Computed values

ωB97M(2)//PBE0-D3(BJ) run on gas-phase reaction Ru(tBu-amd)2(CO)2 → Ru(tBu-amd)(CO)2 + tBu-amd, tBu-amd: N,N'-di-tert-butylacetamidinato (remark: not checked against measurements) finished: bond-breaking enthalpy at 298 K = 349.8 kJ mol⁻¹
PBE0-D3(BJ) run on gas-phase reaction InCl2(OSiMe3) → InCl2 + OSiMe3 (remark: not checked against measurements) finished: bond-breaking enthalpy at 298 K = 340.4 kJ mol⁻¹, entropy change of the reaction at 298 K and 1 bar = 183 J/(mol K)